## diamond cubic silicon, Te–vacancy pair (TeSi–VSi), spin state with total moment 1 μB for defect charge +1 and 2 μB for defect charge 0
HISS results
remark: the spin is unsure; such values missed their lab check
emission FWHM at 0 K for electron capture in charge state +1: 0.14 eV

## CoSi₂(111) (bare, Si-Co-Si termination), surface Si atom (bonded to 3 Co and 2 Si, and to N of the adsorbate; level with the adsorbate-free surface's top heavy atom) beside reacted SiH(NMe2)3 (split into C6H18N3Si (on Co and Si) and H (on Co)), adsorbed at a surface density of 0.91 × 10¹⁴ per cm²
RPBE ΔSCF on r2SCAN+rVV10 geometries results
remark: its lab check passed, but had no case like this; other products may be lower
silicon 2p3/2 electron binding energy below the Fermi level after calibration against a single experimental peak: 99.62 eV
Si 2p3/2 relative binding energy (substrate line set to zero): 0.12 eV

## subsurface interstitial Cl under the Pt(111) surface, 2.1 Cl atoms/nm², most stable site 2.15 to 4.3 Å deep
rev-vdW-DF2 results
remark: a host atom moved far off its site
height of Cl relative to the top atomic plane of the clean surface: -2.32 Å
nearest-neighbor Cl–Pt distance: 2.31 Å
Bader charge on Cl: -0.19 e

## gaseous ReO2Cl3⁺, doublet, cation of: trichlorodioxorhenium
ωB97X-D3(BJ) results
largest chlorine–rhenium–oxygen bond angle: 125 degrees
angle between two Re–O bonds: 108 degrees

## amorphous In-Ga-Zn oxide (In:Ga:Zn = 2:1:1), O atom (bonded to 1 In, 2 Ga and 1 Zn; 3.65 Å from the defect) at interstitial H (charge -1; as a hydroxyl; nearest metals Ga at 2.4 Å, Ga at 2.7 Å, In at 2.7 Å, Ga at 2.8 Å and Ga at 3.1 Å)
HSE06 on r2SCAN geometries results
remark: such values missed their lab check; a learned potential made the glass; the structure isn't a minimum in HSE06; it may ionize in a larger cell; metals trap two of the electrons, and in HSE06 such forms are almost never as stable as charge +1
¹⁷O QCC (C_Q): -2.00 MHz

## am-In₂O₃, nearest metal to an H on metal at an O vacancy holding two H (charge 0)
DFT (r2SCAN) results
remark: such values missed their lab check, which had only other elements; a learned potential made the glass; some sites aren't minima in HSE06; some sites include a lasting rearrangement of the glass
¹¹⁵In C_Q magnitude (mean of 8 In sites): 268 MHz
lowest absolute value of C_Q(¹¹⁵In) across 8 sites occupied by indium: 141 MHz
¹¹⁵In quadrupole coupling e²qQ/h (C_Q), largest magnitude among 8 sites occupied by In: 465 MHz
spread (1 s.d.) in the absolute value of the nuclear quadrupole coupling constant C_Q of ¹¹⁵In among 8 sites where the atom is indium: 97 MHz

## iridium (111) surface, bare before adsorption, with 15.7 × 10¹⁴ F atoms/cm² adsorbed, reaction HF(g) → F(surface) + 1/2 H2(g), surface unit cell of 0.76 nm²
rev-vdW-DF2//r2SCAN+rVV10 results
remark: r2SCAN+rVV10 missed its lab check
average ΔE of reaction over the coverage range from zero to the present coverage: 0.31 eV

## aqueous equilibrium [Ce(H2PO4)(H2O)8]³⁺ ⇌ [Ce(H2PO4)(OH)(H2O)6]²⁺ + H2O + H⁺, ligand, in any protonation state: phosphate
r2SCAN-D4/SMD//B3LYP-D4 with no outer waters and a literature proton hydration energy results
remark: the same calculation in ωB97M-V/SMD missed its lab check; the method's mean absolute error on like measurements is 4.0 log units
pKa value at 25 °C: -5.6

## 2H-aluminum nitride, pair made of a Si atom occupying an Al lattice site and a native N interstitial (Si_Al–Nᵢ), lowest-energy configuration for each charge state
DD-r2SCAN results
remark: the pair may not be bound; not checked against measurements
lowest principal value of the elastic dipole tensor for q = +2, E_F = E_VBM (positive = expansive): 2.0 eV
intermediate principal double-force moment of the defect (elastic dipole, positive = expansive), charge +2, Fermi level at the top of the valence band: 11.6 eV
most positive principal value of the elastic dipole tensor for charge state +2, Fermi level pinned at the VBM (positive for an expansive defect): 22.1 eV

## ordered Hf₀.₅Zr₀.₅O₂ [#7], Mg atom occupying a Hf lattice site (MgHf), polar orthorhombic phase, Hf and Zr in alternate (001) planes, charge -1, spin 1/2, about C1 symmetry, nucleus: O with 1 Mg at 2.11 Å, 1 Hf at 2.26 Å and 1 Zr at 2.28 Å, with the most spin
PBEsol on HSE06 geometries results
¹⁷O isotropic hyperfine coupling constant: -24.3 MHz
¹⁷O dipolar hyperfine coupling T (A∥ = a_iso + 2T): -91.2 MHz
¹⁷O quadrupolar coupling constant C_Q: -9.76 MHz
N↑ − N↓ in the atom's Voronoi cell: 0.621 electrons

## rhodium metal [#225], [11-2]-oriented open step edge on the (111) face, one atomic layer in height, derived from (243) without reconstruction, steps separated by terraces of width 8.0 Å
LDA on rescaled PBEsol geometries results
remark: such dipoles came out smaller than the few measured ones
step dipole moment per repeat unit (positive when it reduces the work function): 0.363 D

## interstitial H in amorphous In-Ga-Zn oxide (In:Ga:Zn = 1:1:4), 156-atom sample no. 3
HSE06 + transition-state theory with r2SCAN prefactors results
remark: a learned potential made the glass; the activation energy is too high, to judge by measurements
activation energy of the defect's diffusivity at charge +1, 100 to 400 °C: 1.05 eV
log10 D_0 (cm²/s), q = +1, 100–400 °C: -2.0